Computed values

crystal & symmetry & theory & result \\
\hline
TaRuRhGe & I$\bar{4}$m2, No. 119 & r2SCAN & Ta 5d partial density of states at the Fermi level per eV per Ta atom 0.27; Ru 4d partial density of states at the Fermi level per eV per Ru atom 0.19; Rh 4d partial density of states at the Fermi level per eV per Rh atom 0.21; Ge 4s partial density of states at the Fermi level per eV per Ge atom 0.005; Ge 4p partial density of states at the Fermi level per eV per Ge atom 0.11 \\
Ag$_2$Zn & I4/mmm, No. 139 & r2SCAN & Ag 4d partial density of states at the Fermi level per eV per Ag atom 0.041; Zn 3d partial density of states at the Fermi level per eV per Zn atom 0.005 \\
Y$_5$Ag$_4$In & P4/mmm, No. 123 & r2SCAN & Y 4d partial density of states at the Fermi level per eV per Y atom 0.91; Ag 4d partial density of states at the Fermi level per eV per Ag atom 0.063; In 5s partial density of states at the Fermi level per eV per In atom 0.021; In 5p partial density of states at the Fermi level per eV per In atom 0.38 \\
BaAu$_2$Sn$_4$ & P4$_2$/mnm, No. 136 & r2SCAN & Ba 5d partial density of states at the Fermi level per eV per Ba atom 0.57; Au 5d partial density of states at the Fermi level per eV per Au atom 0.075; Sn 5s partial density of states at the Fermi level per eV per Sn atom 0.072; Sn 5p partial density of states at the Fermi level per eV per Sn atom 0.48 \\